Within ωB97X-D3(BJ), gaseous SnCl2(py) (name: dichloro(pyridine)tin) is found to have a tin–chlorine distance (centre to ligand) of 2.396 Å, an interatomic distance d(Sn-N) of 2.337 Å, a ∠Cl–Sn–Cl of 96 ° and a θ_Cl-Sn-N of 87 °.
Within r2SCAN with HSE06 band edges, the Fe$_\text{Hf}$ defect in ordered Hf$_{0.5}$Zr$_{0.5}$O$_{2}$ (space group No. 65) (dopant-favourable growth limit, (Δμ_Fe, Δμ_Hf) = (-2.59, -9.21) eV with respect to the elements) (remark: the host itself is unstable; the chemical potentials are unsure; the defect may not keep this charge in a larger cell; not checked against measurements) is found to have a formation energy (charge +2, Fermi level at VBM) of 0.82 eV.
O vacancy with 2 added F atoms near the amorphous HfO$_{2}$/amorphous In$_{3}$GaZn$_{2}$O$_{8}$ interface (z = 2.9 Å into amorphous In$_{3}$GaZn$_{2}$O$_{8}$, with z = 0 at interface 1) was studied in HSE06 hybrid DFT (remark: one site in one model; shallow levels aren't counted), where its lowest-formation-energy charge state across the whole amorphous In$_{3}$GaZn$_{2}$O$_{8}$ band gap equals 0.00 e.
Within PBE0-D3(BJ)/SMD//B3LYP-D4, aqueous Si-O scission with NH$_{3}$ as the etching species (Si(OH)$_{2}$F-OSiH$_{3}$ cluster for SiO$_{2}$) (3 additional explicit waters, etchant concentration 1 mol/L, associative mechanism, alternative to the lowest-energy path located) (remark: this method missed its lab check) is found to have an activation free energy at 25 °C (largest rise from the reactants or any earlier minimum) of 98.9 kJ/mol.
Within r2SCAN+rVV10, the Si$_\text{i}$ defect in alpha-Sb$_{2}$Te$_{3}$ is found to have a nearest-neighbor Si-Te distance (charge state +2) of 2.54 Å.
The Bi$_\text{Mg}$ defect in MgO was studied in r2SCAN with HSE06 band edges (remark: an unsure finite-size correction; such peaks were too low in GaN), where its luminescence peak if a centre of charge +2 captures an electron radiatively equals 3.77 eV.
substitutional Mg at a lattice site 4.6 Å below the stepped Ir(211) surface was studied in rev-vdW-DF2 (remark: this method missed its lab check on pure metals), where its substitutional formation energy E$_{form}$ (Mg supplied by solid magnesium, Ir removed to solid iridium) equals -0.51 eV.
cyclo[CCCCH(O)CHCH]* on Mo(321) was studied in r2SCAN+rVV10//rev-vdW-DF2 (remark: the same calculation in rev-vdW-DF2 missed its lab check), where its formation energy E$_{f}$ with respect to gaseous H$_{2}$O, CH$_{4}$ and H$_{2}$ equals 5.65 eV.
A surface O atom (bonded to 2 Hf, and to Hf of the adsorbate; 0.6 Å below the adsorbate-free surface's top heavy atom) beside the adsorbed product of the step O-H* + O-HfCl3* → (O)2HfCl2* + HCl (earlier: HfCl4 binds at O-H and loses Cl as HCl) on hydroxylated monoclinic HfO2(-111), with 2.3 terminal OH and 2.3 bridging OH per nm² (coverage 0.76 per nm²) was studied in HSE06 ΔSCF on r2SCAN+rVV10 geometries (remark: its lab check passed, but had no case like this; the product may have lower forms), where its oxygen 1s ionisation energy referred to the adsorbate-free surface's vacuum level after calibration against a single measured line equals 535.78 eV and its O 1s chemical shift referenced to the substrate's own O 1s line equals 0.58 eV.
indium at the Σ5 (310)[001] symmetric tilt grain boundary in fcc copper (on a Cu site at a distance of 1.1 Å from the grain boundary plane, 1 solute atom per 0.81 nm² of boundary) was studied in r2SCAN meta-GGA (remark: this method missed its lab check), where its solute segregation energy, referenced to a substitutional site in bulk Cu (negative values favour segregation) equals -0.31 eV.
Within dielectric-dependent range-separated hybrid r2SCAN, substitutional defect Sn_Mo in an unsupported 2H-MoS$_{2}$ sheet one monolayer thick (remark: such values missed their lab check) is found to have an E(+/0) - E$_{VBM}$ of 0.68 eV, a donor ionization energy (+/0) of 2.08 eV, a CTL (+1/0) w.r.t. vacuum of -5.98 eV, an acceptor ionization energy (0/-) of 1.54 eV, an E$_{CBM}$ - E(0/-) of 1.21 eV and a CTL (0/-1) w.r.t. vacuum of -5.12 eV.
The band of the Si-H stretch of SiH bonded to three Si (one mode per cell) at the reacting site after the step H2Se(g) → SeH* + H* (at the two atoms of one dimer (bare Si and bare Si)) on otherwise Cl-covered Si(001)-2×1 (2.4 nm² cell) was studied in DFT (PBEsol) (remark: not checked against measurements; the product may have lower forms), where its infrared intensity per cell for polarization perpendicular to the surface equals 1.6 km/mol.